First-principles data

Q: What does r2SCAN+rVV10//rev-vdW-DF2 give for the reaction CHCHC* → CHC* + CH* on Ru(10-11) (remark: the same calculation in rev-vdW-DF2 missed its lab check)?
A: The forward activation barrier from the adsorbed reactant is 0.58 eV.

Q: What does HSE06 give for H interstitial near the Si(001) interface with HfO₂ (7.9 Å into the Si from interface 2, the lower (001) face of Si against HfO2, bonded to 2 Si at charge +1, bonded to 1 Si at charge -1, Fermi level at the VBM of Si, against H2 molecules) (remark: one site in one model; not checked against measurements)?
A: The formation energy for a defect charge of 0 is 1.73 eV and the formation energy for a defect charge of -1 is 2.44 eV.